Simulation summary

Calculations on BaMo3(BO3)4 in C2, no. 5 with r2SCAN+U yield a single-crystal elastic constant C44 of 27.6 GPa, a single-crystal elastic constant C55 of 48.0 GPa, a single-crystal elastic constant C66 of 99.7 GPa, a single-crystal elastic constant C15 of -20.6 GPa, a single-crystal elastic constant C25 of -7.8 GPa and a single-crystal elastic constant C35 of -54.3 GPa.